[optB86b-vdW on r2SCAN geometries] ZrB2 (space group P6/mmm), copper diffusing by the vacancy mechanism, substitutional on the Zr site, paired with V_Zr (remark: not checked against measurements; may not be converged with the cell's size): vacancy–solute binding energy, positive for attraction = -0.10 eV
[r2SCAN meta-GGA] Ta2C (space group P-3m1), aluminum diffusing by the vacancy mechanism, substitutional on the Ta site, paired with V_Ta (remark: not checked against measurements): vacancy–solute binding energy, positive for attraction = 0.51 eV